{"compound": "Sc2PdAl6", "space_group": "P-3m1, No. 164", "system": "lattice fixed to that of Y2PdAl6", "method": "OFR2", "N(E) within ~0.2 eV of EF [states/eV per atom]": 0.499}
{"compound": "TaWGe2Si2", "space_group": "Cmmm, No. 65", "method": "WC", "N(E) within ~0.2 eV of EF [states/eV per atom]": 0.252}
{"compound": "PdPtAgGa", "space_group": "I4/mmm, No. 139", "system": "(001) biaxial strain, ε = -2%", "method": "DFT-r2SCAN", "N(E) within ~0.2 eV of EF [states/eV per atom]": 0.234, "strain energy per atom [meV per atom]": 6.524, "mean in-plane stress σ∥ (positive = tensile) [GPa]": -3.346}
{"compound": "Au2Pd3In", "space_group": "P-6m2, No. 187", "method": "DFT-HSE06", "N(E) within ~0.2 eV of EF [states/eV per atom]": 0.745}
{"compound": "Y3PdAl5", "space_group": "P-62m, No. 189", "method": "SCAN+rVV10", "N(E) within ~0.2 eV of EF [states/eV per atom]": 0.289}
{"compound": "Cu2HgPbTe4", "space_group": "I-42m, No. 121", "method": "DFT-HSE06", "N(E) within ~0.2 eV of EF [states/eV per atom]": 0.070}
{"compound": "molybdenum monocarbide", "space_group": "Cmcm, No. 63", "system": "lattice fixed to that of MoB", "method": "DFT (LDA)", "N(E) within ~0.2 eV of EF [states/eV per atom]": 0.498, "Fermi velocity averaged over the Fermi surface [10⁵ m/s]": 5.217}
{"compound": "Sn2Si7C", "space_group": "R3m", "system": "+1.5% biaxial strain in the (0001) plane", "method": "DFT (LDA)", "N(E) within ~0.2 eV of EF [states/eV per atom]": 0.101, "strain energy per atom [meV per atom]": 5.171, "mean in-plane stress σ∥ (positive = tensile) [GPa]": 2.799}
{"compound": "MgIn2", "space_group": "C2/c, No. 15", "method": "DFT (LDA)", "N(E) within ~0.2 eV of EF [states/eV per atom]": 0.437}
{"compound": "ordered Hf0.5Zr0.5N", "space_group": "P6_3/mmc, No. 194", "method": "DFT-PBEsol", "N(E) within ~0.2 eV of EF [states/eV per atom]": 0.105, "Hill-averaged shear modulus GH [GPa]": 188.7, "VRH-averaged elastic modulus E [GPa]": 459.3, "elastic modulus C11 [GPa]": 523.9, "elastic modulus C12 [GPa]": 135.9, "elastic modulus C13 [GPa]": 152.9}
{"compound": "ordered GaP0.25Sb0.75", "space_group": "Cmmm, No. 65", "method": "DFT-r2SCAN", "N(E) within ~0.2 eV of EF [states/eV per atom]": 0.494}
{"compound": "Zr6PtPd", "space_group": "Pm-3", "method": "DFT-HSE06", "N(E) within ~0.2 eV of EF [states/eV per atom]": 0.761}
{"compound": "Ge3Pb5", "space_group": "P-43m, No. 215", "method": "MS2", "N(E) within ~0.2 eV of EF [states/eV per atom]": 0.210}
{"compound": "RuCu2", "space_group": "Immm, No. 71", "system": "lattice fixed to that of AgCu2", "method": "DFT-HSE06", "N(E) within ~0.2 eV of EF [states/eV per atom]": 0.660, "Fermi velocity averaged over the Fermi surface [10⁵ m/s]": 4.600}
{"compound": "SrLaCu2As2", "space_group": "P-3m1", "system": "on the lattice of SrLaPt2As2", "method": "DFT-HSE06", "N(E) within ~0.2 eV of EF [states/eV per atom]": 0.302}
{"compound": "TiCu2", "space_group": "P6/mmm, No. 191", "method": "HSEsol", "N(E) within ~0.2 eV of EF [states/eV per atom]": 0.546, "Fermi velocity averaged over the Fermi surface [10⁵ m/s]": 5.252}
{"compound": "CaAgO2", "space_group": "P4/mmm, No. 123", "system": "lattice fixed to that of SrAgO2", "method": "DFT-PBEsol", "N(E) within ~0.2 eV of EF [states/eV per atom]": 0.156, "Fermi velocity averaged over the Fermi surface [10⁵ m/s]": 8.187}
{"compound": "SrCu2Sn2", "space_group": "C2/m, No. 12", "system": "+2% strain along [001], no Poisson relaxation", "method": "DFT-PBEsol", "N(E) within ~0.2 eV of EF [states/eV per atom]": 0.385, "strain energy per atom [meV per atom]": 3.186, "uniaxial normal stress (compression negative) [GPa]": 2.446}
{"compound": "TiPtAuZn", "space_group": "I-4m2, No. 119", "method": "HISS+SOC", "N(E) within ~0.2 eV of EF [states/eV per atom]": 0.469, "Fermi velocity averaged over the Fermi surface [10⁵ m/s]": 5.757}
{"compound": "CaCuAl", "space_group": "P-62m, No. 189", "method": "DFT-r2SCAN", "N(E) within ~0.2 eV of EF [states/eV per atom]": 0.502}
{"compound": "Mg4RhAg", "space_group": "P4/mmm, No. 123", "system": "at 4.5 gigapascals", "method": "DFT-r2SCAN", "N(E) within ~0.2 eV of EF [states/eV per atom]": 0.265}
{"compound": "AgSn2", "space_group": "Pnnm", "method": "DFT-HSE06", "N(E) within ~0.2 eV of EF [states/eV per atom]": 0.322}
{"compound": "MoNb3C2N2", "space_group": "P3m1, No. 156", "method": "WC", "N(E) within ~0.2 eV of EF [states/eV per atom]": 0.310}
{"compound": "WGa2", "space_group": "Cmcm", "system": "on the lattice of WAl2", "method": "LAK", "N(E) within ~0.2 eV of EF [states/eV per atom]": 0.206}
{"compound": "Hf2Ge", "space_group": "I4/mcm", "system": "+4.5% uniaxial strain along [100], other dimensions held", "method": "r²SCAN+SOC", "remark": "doubtful", "N(E) within ~0.2 eV of EF [states/eV per atom]": 0.312}
{"compound": "SrAuO2", "space_group": "P4/mmm, No. 123", "method": "DFT-r2SCAN", "N(E) within ~0.2 eV of EF [states/eV per atom]": 0.114, "Hill-averaged shear modulus GH [GPa]": 49.19, "VRH-averaged elastic modulus E [GPa]": 128.6, "elastic modulus C11 [GPa]": 295.8, "elastic modulus C12 [GPa]": 137.4, "elastic modulus C13 [GPa]": 31.31}
{"compound": "ZrNiCuAl", "space_group": "F-43m, No. 216", "system": "(001) biaxial strain, ε = +1.5%", "method": "DFT-PBEsol", "N(E) within ~0.2 eV of EF [states/eV per atom]": 0.455, "Fermi velocity averaged over the Fermi surface [10⁵ m/s]": 3.664, "strain energy per atom [meV per atom]": 3.194, "mean in-plane stress σ∥ (positive = tensile) [GPa]": 2.565}
{"compound": "ordered Ta0.25Nb0.75", "space_group": "P2/m, No. 10", "system": "lattice fixed to that of TaMo3", "method": "DFT-r2SCAN", "N(E) within ~0.2 eV of EF [states/eV per atom]": 1.265, "Drude ħω_p (rms average over x, y and z) [eV]": 9.094, "(ρλ)_avg over directions [10⁻¹⁶ Ω m²]": 4.157}
{"compound": "DyIrSi3", "space_group": "I4mm, No. 107", "system": "+1% strain applied along the [100] axis", "method": "DFT-PBEsol", "N(E) within ~0.2 eV of EF [states/eV per atom]": 1.622, "spin polarization near EF [%]": -84.49, "maximum local spin moment [μ_B]": 4.661, "strain energy per atom [meV per atom]": 0.894, "uniaxial normal stress (compression negative) [GPa]": 1.633, "measured": "unstrained DyIrSi3 (I4mm): ordered moment 8.7 μB (for Dy, average moment, incommensurate modulated structure, 161Dy Mossbauer)"}
{"compound": "ScAg5", "space_group": "P4/mmm, No. 123", "method": "DFT (LDA)", "N(E) within ~0.2 eV of EF [states/eV per atom]": 0.436}
{"compound": "hcp gallium", "space_group": "P6_3/mmc, No. 194", "method": "WC", "N(E) within ~0.2 eV of EF [states/eV per atom]": 0.389, "Fermi velocity averaged over the Fermi surface [10⁵ m/s]": 15.80}
{"compound": "Ti2IrSi2", "space_group": "Immm, No. 71", "method": "DFT-HSE06", "N(E) within ~0.2 eV of EF [states/eV per atom]": 0.571}